Simulation summary

Compound  Space group  Theory  Result
Nb6Sr14O29 (010) surface  No. 1  r²SCAN+rVV10  surface energy γ 1.12 J/m2
Ir7Mg4As6  No. 229  DFT-r2SCAN  net spin moment 0.00 μB/atom